Computed values

SiH3I adsorbed on Si/Ti-terminated Ti5Si3(0001); detailed balance with unit sticking on r2SCAN+rVV10//rev-vdW-DF2 (remark: the same calculation in rev-vdW-DF2 missed its lab check on binding energies; run without spin, with rev-vdW-DF2's change with spin added; the program warned about an electronic state; an adsorbate has partly split); log10(k$_{des}$/s⁻¹) at 200 °C: -14.6; log10(k$_{des}$/s⁻¹) at 300 °C: -9.1; log10(k$_{des}$/s⁻¹) at 400 °C: -5.3
the reaction O2* → 2 O* on Si-terminated IrSi(011) (axes b < a < c); rev-vdW-DF2 (remark: not checked against measurements); energy change of the surface reaction, each species adsorbed on its own: -2.28 eV
vacuum-separated Hf$_{0.5}$Zr$_{0.5}$O$_2$ ($\bar{1}$01) slab containing 8 cation layers and constructed from the monoclinic structure (space group P21/c), interleaved Hf and Zr planes, top and bottom surfaces each with 1 H$_2$O adsorbed per 35 Å² cell; r2SCAN+rVV10 (remark: not checked against measurements); CN_eff (cation layer 1 from the surface, two-face average): 5.8; CN_eff (cation layer 2 from the surface, two-face average): 6.7; CN_eff (cation layer 3 from the surface, two-face average): 6.7; CN_eff (cation layer 4 from the surface, two-face average): 6.7
gas-phase abstraction from MoO$_2$I$_2$ by CH$_3$ to form MoO$_2$I and CH$_3$I; PW6B95-D3(BJ)//ωB97X-D3(BJ) (remark: the same calculation in ωB97M-V missed its lab check on transition metals' reaction enthalpies); enthalpy change of the reaction at 298 K: 43.1 kJ mol⁻¹
N on O's site in amorphous In-Zn oxide (In:Zn = 5:1), at an O site originally bonded to Zn at 1.93 Å, In at 2.10 Å, In at 2.14 Å; HSE06 (remark: a learned potential made the glass; not checked against measurements, and a related check on crystals missed; one site in one model); (+/−) charge transition level above the VBM: 2.08 eV
hafnon (hafnium silicate), hydrogen-hydrogen pair (H$_{i}$–H$_{i}$), charge 0, atom: O with 1 Si at 1.62 Å and 2 Hf at 2.21 to 2.28 Å, 1.9 Å from the defect; r2SCAN; ground-state partial charge on oxygen from Bader analysis: -1.49 e; O Bader charge variation ΔQ with respect to the perfect lattice: -0.01 e
a-InGaZnO (In:Ga:Zn = 2:1:1), Ga atom (bonded to 4 O; 2.52 Å from the defect) at an O vacancy holding one H (charge +1; as H on metal; the missing O was bonded to 2 Ga and 1 Zn; nearest metals Ga at 1.8 Å, Zn at 1.9 Å, Ga at 2.6 Å, Ga at 2.7 Å and Ga at 3.7 Å); HSE06 on r2SCAN geometries (remark: such values missed their lab check; a learned potential made the glass); ⁷¹Ga C_Q: 34.4 MHz
WSi$_2$ (tungsten disilicide) [I4/mmm], lanthanum on the silicon site (La$_{Si}$); r2SCAN; QTAIM atomic charge q(La): 0.85 e; local magnetic moment on La: 0.0 μ_B; V$_{rel}$: 19.4 Å^3; minimum La-W distance: 2.52 Å; minimum La-Si distance: 2.75 Å
bare monoclinic ZrO2(-111), ordered monolayer of the amine C8H19N (R-NH2 → RNH2*, R = octyl), 4.51 molecules per nm², 2 per cell; rev-vdW-DF2 (remark: not checked against measurements); grafting energy per molecule from the vapour onto the ungrafted surface (favourable when negative): -1.55 eV; area-normalised energy of reaction between the uncoated substrate and the vapour (negative when exothermic): -7.0 eV/nm²
In$_4$AsP$_3$ [P$\bar{4}$3m], sodium interstitial defect (Na$_{i}$), ordered alloy; r2SCAN+rVV10; Bader charge on Na for defect charge state q = +1: 0.79 e
first intermediate in the cleavage of the Si–Ge bond of the SiGe cluster model SiH$_2$(OH)-GeH$_3$ by HF$_2$⁻ in water, 3 further explicit waters, etchant at 1 mol/L, associative path; at this point: adduct; ωB97M-V/SMD//B3LYP-D4; WBI of the Si–Ge bond to the leaving group: 0.94; IAO net charge q(Si) of the central atom: 0.93 e; q$_{IAO}$(leaving Ge): 0.14 e; Wiberg bond index of the newly formed Si–F bond: 0.39
HCOOH adsorbed on OH-terminated amorphous InGaZnO$_4$ (6.9 OH nm⁻²), undissociated, 0.86 molecules/nm²; r2SCAN+rVV10 (remark: one small patch, and a learned potential made the glass; the surface is metastable, as it has a lower form); shortest bond from adsorbate O to surface Ga: 2.19 Å; closest H···O hydrogen-bonding contact from adsorbate O-H to the acceptor O: 1.30 Å; maximum adsorption-induced O–H bond length change: 0.153 Å; maximum adsorption-induced C–O bond length change: -0.059 Å; maximum adsorption-induced C–H bond length change: 0.001 Å
corundum (alumina), chlorine-hydrogen pair (Cl$_{O}$–H$_{i}$), charge +1, spin 1/2, about C1 symmetry, nucleus: H with 2 Al at 1.83 to 1.93 Å and 6 O at 2.00 to 2.09 Å, part of the defect and with the most spin; PBEsol on HSE06 geometries (remark: this charge is never the stable one); ¹H isotropic hyperfine coupling constant: 1250 MHz; T(¹H) (A∥ = A$_{iso}$ + 2T): 9.35 MHz; Voronoi spin population of the atom: 0.594 electrons
intermediate of the gas-phase reaction SiCl(CH3)3 + Si(NH2)(OSiH3)3 → Si(CH3)3(NHSi(OSiH3)3) + HCl, singlet, whose only reacting bonds are the old H-N and the new Si-N; second reactant: a molecular model of an amino group on oxide; surface modeled: silicon oxynitride; PBE0-D3(BJ)//ωB97X-D3(BJ) (remark: not checked against measurements); ΔH_298 with respect to the isolated reactants: 10.4 kJ mol⁻¹
gaseous FeCpEt(CO), name: carbonyl(cyclopentadienyl)(ethyl)iron; B2GP-PLYP-D3(BJ)//ωB97X-D3(BJ) (remark: not checked against measurements; spin-contaminated); E(neutral) − E(anion) at the rearranged anion geometry: 0.52 eV
the reaction CH2CH(CH2)O* → CH2CHCH2* + O* on Mo(110); rev-vdW-DF2 (remark: not checked against measurements); energy change of the surface reaction, each species adsorbed on its own: -1.93 eV